Crystal & Space group & Theory & Remark & Highest zone-center phonon frequency [cm-1] \\
\hline
Pd$_8$Cu$_2$In & No. 12 & SevenNet-0 (machine-learned potential) & without LO-TO splitting & 186 \\
In2GaPSb2 & P3m1 & MACE-MPA-0 (machine-learned potential) & without LO-TO splitting & 289 \\